Calculated properties

Within r2SCAN, SrAuGe (strontium gold germanide) (#47) is found to have a real part of the dielectric function at 633 nm of -3.0 and an absorptive part ε2 of the complex permittivity for 633 nm light of 14.